At the HSE level, Li_Ga-Al_Ga in gallium(III) nitride (charge -1, spin 1/2, about C1 symmetry, nucleus: N with 3 Ga at 1.94 Å, with the most spin) shows a ¹⁴N principal hyperfine coupling constant (smallest in magnitude) of -6.52 MHz, a ¹⁴N HFC principal value Aii (second largest in magnitude) of -6.53 MHz, a ¹⁴N HFC tensor principal value of greatest magnitude of 103 MHz and a core-polarization correction to the ¹⁴N Fermi-contact hyperfine coupling of -37.1 MHz. According to HSE, Be_B-Be_B in h-boron nitride (P6₃/mmc, No. 194) (at the measured lattice, charge -1, spin 1/2, about C2 symmetry, nucleus: N with 1 B at 1.41 Å and 2 Be at 1.58 Å, with the most spin) has a ¹⁴N principal hyperfine coupling constant (smallest in magnitude) of -17.7 MHz, a ¹⁴N HFC principal value Aii (second largest in magnitude) of -18.5 MHz, a ¹⁴N HFC tensor principal value of greatest magnitude of 86.8 MHz and a core-polarization correction to the ¹⁴N Fermi-contact hyperfine coupling of -34.1 MHz. According to HSE, Ti on Al's site in wurtzite AlN (P63mc) (charge -1, spin 1, about C3v symmetry, nucleus: N with 3 Al at 1.84 Å and 1 Ti at 2.22 Å, 2.22 Å from the atom with the most spin) has a ¹⁴N principal hyperfine coupling constant (smallest in magnitude) of -2.24 MHz, a ¹⁴N HFC principal value Aii (second largest in magnitude) of -2.24 MHz, a ¹⁴N HFC tensor principal value of greatest magnitude of -3.23 MHz and a core-polarization correction to the ¹⁴N Fermi-contact hyperfine coupling of -0.07 MHz.